Calculated properties

At the optB88-vdW//rev-vdW-DF2 level, Ta(CH3O)2(NH2)* → Ta(CH3O)(NH2)* + CH3O* on the N-terminated ε-TaN(10-11) surface (remark: the same calculation in rev-vdW-DF2 missed its lab check) shows an activation energy from the adsorbed reactant of 0.52 eV.
At the r²SCAN+rVV10//rev-vdW-DF2 level, the reaction MoOI2* → MoOI* + I* on Mo/Si-terminated tetragonal MoSi2(110) (remark: this method puts whole depositions too far uphill) shows a ΔrE for separately adsorbed species of 0.38 eV.
At the r²SCAN+rVV10 level, a gain peak (mostly the antisymmetric stretch of H bonded to Mo and Si) in the infrared difference spectrum (after less before, reacting groups only, field normal to the surface, 20 cm-1 line width) of the step SiH4 → SiH3* + H* on uncovered (110) face of molybdenum (slab model with a cell area of 1.1 nm²) (remark: such values missed their lab check in r2SCAN+rVV10; the product may have lower forms) shows a harm. freq. of 1042 1/cm.
At the RPBE on r²SCAN geometries level, In substituting for Os in OsAl in Pm-3m, No. 221 (remark: not checked against measurements) shows an In impurity formation energy, referenced to bulk In and bulk Os of 1.34 eV.